Computed values

Calculations on Cd substituting for Cu in Zr2CuS4 in I41/amd (1 in 4) with DFT (r2SCAN) yield a substitution energy E$_{sub}$ of 0.41 eV.
Calculations on Sb substituting for P (next to 3 Al and 1 In) in In5AlP2As4 in P3m1 (1 in 8) with hybrid DFT (HSE06) (remark: doubtful: it includes the strain energy of another functional's geometry) yield a substitution energy E$_{sub}$ of 0.27 eV.
Calculations on a (100) film of Sc2Se (about 7 Å thick) with DFT (LDA) yield an electronic density of states near the Fermi level (within about 0.2 eV) of 1.157 states/eV per atom.
Calculations on ZrRu$_{2}$Si$_{2}$ in I4/mmm with AM05 yield an electronic density of states near the Fermi level (within about 0.4 eV) of 0.451 states/eV per atom.
Calculations on Sr3CaGe2O8 in Amm2 with DFT (r2SCAN) yield a formation enthalpy of -2.71 eV/atom.
Calculations on Hg2Zn2S3Se in Pm with DFT (PBEsol) yield a computed maximum gap around the Fermi energy of 0.254 eV and a computed electronic gap between occupied and empty levels of 0.254 eV.
With DFT (PBEsol), we obtain for neutral Vac$_{Pd}$ (site 3 of 4) in YNb$_{2}$Pd$_{9}$ in I4/mmm (24-atom supercell, elemental reference states) a formation enthalpy of 2.07 eV.
With DFT (r2SCAN), we obtain for the (1 1 0) face of Fe$_{2}$Pd$_{8}$Au in C2/m (t$_{film}$ = 11.2 Å) a ⟨d$_{NN}$⟩ of 2.584 Å, a geometric slab thickness excluding atomic radii of 10.81 Å and a minimum distance between any two atoms of 2.485 Å.